Computed values

Crystal; Space group; System; Method; Energy of hydrolysis to H2Te [eV per H₂O]
Sc4Bi3Te; Cmmm; anion: Te; r²SCAN+rVV10; -0.45